Calculated properties

We ran ωB97M-V/SMD//B3LYP-D4 on the second activated complex formed as water breaks the In–As bond of In(OH)₂(H₂O)-AsH₂ (a cluster mimicking InAs) in an aqueous medium (6 further explicit waters, in pure water, hydrolysis; at this point: In-As breaks) and found that its In-As Wiberg bond order (bond to the leaving group) is 0.18, its intrinsic atomic orbital charge on the central In is 1.52 e and its intrinsic atomic orbital charge on the leaving As is 0.17 e.
When a single Co adatom on Cu(111) with 0.25 ML Ti substituted into the top layer is calculated with transition-state theory on RPBE with r²SCAN+rVV10's prefactor (remark: not checked against measurements; the search for paths was incomplete; the adatom is metastable, as it's lower once it enters or rearranges the surface; functionals disagree on its spin; the added element's arrangement is assumed), the rate per path of hopping in the easiest direction (25 °C) is 110000 s⁻¹, the rate per path of hopping in the easiest direction (100 °C) is 3.3e+06 s⁻¹, the rate per path of hopping in the easiest direction (250 °C) is 1.5e+08 s⁻¹ and the rate per path of hopping in the easiest direction (400 °C) is 1.3e+09 s⁻¹.
When zirconium at the coincidence-lattice interface between Cu(111) and the C-terminated (1̄1̄1̄) face of cubic 3C-SiC (1 solute per 0.72 nm², 13:9 surface unit cell match, twist angle 13.9°, SiC strain -1.4% and -1.4%) is calculated with RPBE (remark: not checked against measurements; an idealized interface, with no sites tried inside the SiC), the segregation energy from a substitutional site in bulk Cu (negative if bound) (most stable site) is -1.95 eV.
We ran LAK on r²SCAN geometries on InSb (F-43m) with Sc replacing 3.12% of the In atoms (4.5×10²⁰ cm⁻³) (non-SOC calculation, ordered array of charge-neutral dopants, undoped r2SCAN+rVV10 cell parameters) (remark: not checked against measurements) and found that its shift of the valence band edge on doping (aligned at the host's cores) is -0.075 eV, its spectral weight kept by the valence band edge is 94 %, its share of the valence band edge on Sc is 3.3 %, its shift of the conduction band edge on doping (aligned at the host's cores) is 0.082 eV, its spectral weight kept by the conduction band edge is 93 % and its share of the conduction band edge on Sc is 0.3 %.
When a substitutional H on an O site in amorphous tin zinc oxide (Sn/Zn = 2/1) is calculated with HSE06 (remark: a learned potential made the glass; not checked against measurements), the standard deviation over sites of the reaction energy per H of filling the vacancy from H2 gas (charge 0 when empty and +1 when filled, Fermi level at the conduction band minimum) is 0.48 eV and the standard deviation over sites of the reaction energy per H of filling the vacancy from H2 gas (charge +2 when empty and +1 when filled, Fermi level at the conduction band minimum) is 0.42 eV.
When La(Hf)–Sc(Hf) in ordered Hf₀.₅Zr₀.₅O₂ (No. 7) (polar orthorhombic phase, Hf and Zr in alternate (001) planes, charge -1, spin 1/2, about C1 symmetry, nucleus: La with 8 O at 2.30 to 2.94 Å, part of the defect, 2.31 Å from the atom with the most spin) is calculated with HSE06 (remark: this charge is never the stable one), the net spin on the atom (in its Voronoi cell) is 0.031 electrons, the net s spin on the atom (in its PAW sphere) is 0.004 electrons, the net p spin on the atom (in its PAW sphere) is 0.018 electrons, the net d spin on the atom (in its PAW sphere) is 0.007 electrons and the net f spin on the atom (in its PAW sphere) is 0.005 electrons.
We ran rev-vdW-DF2 on an ordered monolayer of the amine C12H27N (R-NH2 → RNH2*, R = dodecyl) on clean tetragonal W₂N(001) with the β-Mo₂N structure (remark: not checked against measurements; the uncoated surface has a lower, rebuilt form; a small difference, which magnifies errors) and found that its reaction energy per added molecule (on going from 3.64 to 5.46 per nm², negative if favourable) is -1.9 eV.
When H_i in the interfacial region of GeO₂ on Ge(110) (0.9 Å deep in the amorphous GeO₂ measured from interface #2, number of O bonds 1 for charge +1 e and 1 for charge -1 e) is calculated with HSE06 (remark: one site in one model; the H stays a proton, with its electrons on the stack's own atoms; this method missed its lab check), the isotropic Ge-73 hyperfine coupling of the atom with the most spin (charge state 0) is -243.1 MHz.
We ran LAK ΔSCF on r²SCAN geometries on an O atom (neighbours Zn at 2.07 Å (which has 3 O), Zn at 2.07 Å (4 O), Zn at 2.11 Å (5 O), Zn at 2.13 Å (5 O), Zn at 2.32 Å (5 O); 2.67 Å from the defect) at an O vacancy (charge 0; the missing O was bonded to 4 Zn; nearest metals Zn at 1.4 Å, Zn at 1.6 Å, Zn at 1.7 Å, Zn at 2.3 Å and Zn at 3.1 Å) in amorphous oxide of In and Zn in the atomic ratio 1:2 (remark: not checked against measurements; a learned potential made the glass) and found that its core-level O 1s binding-energy shift (relative to its element's mean in the defect-free film) is -0.21 eV.
We ran RPBE on r²SCAN geometries on P on Ru's site in amorphous Ru46W28N26 (mean over sites) (remark: not checked against measurements; a learned potential made the glass; only 1 site gave a value; sites were chosen for an easy hop of the host's atom) and found that its barrier to hop into a neighbouring Ru vacancy is 0.60 eV.
We ran rev-vdW-DF2 on r²SCAN+rVV10 geometries on one Se atom on free-standing monolayer h-BN with a 21.8° tilt grain boundary of pentagons and heptagons containing B–B bonds (side-asymmetric relaxed defect, upper side defined by convention) (remark: r2SCAN+rVV10 missed the one such barrier measured; bonds of the sheet break open; partly strain, at r2SCAN+rVV10's lattice constant) and found that its energy relative to the free atom (at the transition state for passing through) is 2.87 eV and its energy relative to an adatom on the pristine sheet (at the transition state for passing through) is 3.53 eV.
We ran r²SCAN with a full core hole on an O atom (of a hydroxyl; neighbours In at 2.15 Å (which has 5 O), In at 2.23 Å (5 O), In at 2.44 Å (6 O); H at 0.983 Å; 0.98 Å from the defect) at interstitial H (charge +1; as a hydroxyl; nearest metals In at 2.6 Å, In at 2.8 Å, In at 2.9 Å, In at 2.9 Å and In at 3.1 Å) in amorphous In-Zn oxide (In:Zn = 5:1) (1 eV broadening, energy scale calibrated to ZnO's measured peak) (remark: not checked against measurements; a learned potential made the glass) and found that its peak cross-section of the O K-edge absorption (1st of 3 peaks) is 1.00 Mb, its peak cross-section of the O K-edge absorption (2nd of 3 peaks) is 1.39 Mb and its peak cross-section of the O K-edge absorption (3rd of 3 peaks) is 0.43 Mb.